First-principles data

1. Cd2 Hg2 Se5 Zn1 (Imm2): LDA formation enthalpy -0.4 eV/atom
2. Mo2 Ta1 W5 (Pm): PBEsol formation enthalpy 0.0 eV/atom
3. O6 Sn1 Sr2 Ti1 (I4/m): r2SCAN+rVV10 (remark: doubtful: it includes the strain energy of another functional's geometry) formation enthalpy -3.1 eV/atom
4. Gd1 In4 Mn1 (Cmcm): PBE+U formation enthalpy -0.1 eV/atom